First-principles data

We ran PET-MAD-S 1.6 (machine-learned potential) on MgZn₄S₅ (I4̄m2) and found that its bulk modulus is 72 GPa.

We ran r2SCAN meta-GGA on VMnCd (I4mm) (remark: without LO-TO splitting) and found that its highest zone-center phonon is 304 cm-1.

We ran WC on half-Heusler NbIrGe (remark: doubtful) and found that its hole mass (harmonic mean over directions) is 0.670 m_e.

When Ca4Bi2O (I4/mmm) is calculated with evGW0@r²SCAN, the calculated band gap is 1.98 eV.

We ran r2SCAN meta-GGA on In2GaP3 (R3) and found that its lattice constant a is 7.027 Å, its lattice constant c is 20.06 Å, its density is 4.556 g/cm³ and its mean distance to the nearest neighbour is 2.442 Å.

We ran r2SCAN meta-GGA on SnFe₃Ge₂ (P6/mmm) (-1.5% [112̄0] uniaxial strain) and found that its calculated band gap is 0.00 eV.

We ran HISS on Mg₄Mn₄Si₃Ge (I4mm) (+1% [110] uniaxial strain) (remark: not the ground state; doubtful) and found that its volume is 18.7 Å³/atom.

We ran PET-OMat-S (machine-learned potential) on Al₃BP₃Sb (P3m1) and found that its lowest optical phonon at the zone centre (negative if imaginary) is 61.46 cm⁻¹.

When CaRhP (I4₁md) is calculated with DFT (PBEsol), the volume is 18.7 Å³/atom.

When SrAsH (P2₁/m) is calculated with rev-vdW-DF2, the volume is 22.3 Å³/atom.

We ran PBEsol+DMFT on TiCrNiAl (F-43m) (-2.4% uniaxial strain along [001]) and found that its largest lasting moment of a d shell in the paramagnet is 2.226 μB and its largest instantaneous moment of a d shell is 2.792 μB.

When Sc2SiGe (Amm2) (+2.25% shear strain between [010] and [001]) is calculated with r2SCAN meta-GGA, the density of states within about 0.2 eV of the Fermi level is 0.471 states/eV per atom, the mean Fermi velocity is 4.704 10⁵ m/s, the energy relative to the unstrained cell is 1.888 meV/atom and the shear stress is 1.438 GPa.